Crystal, Space group, System, Method, Result
GaBiTe2, R-3m, "(10-10) surface, 5.1 Å film", HISS, calculated direct band gap 0.420 eV
Zr₃Hf₂Sb₃, P6₃/mcm, -, PBEsol, DOS within ~0.4 eV of EF 0.848 states/eV per atom
BiInRb₂I₆, Fm3̄m, -, HSE06, calculated band-gap energy 0.81 eV
ZrMg₂O₄, I4₁/amd, "Au dopant on a Mg site, site fraction 1/8", r²SCAN+D3(BJ)-ATM, net spin magnetic moment per cell 1 μ_B; maximum site-projected spin moment 0.525 μ_B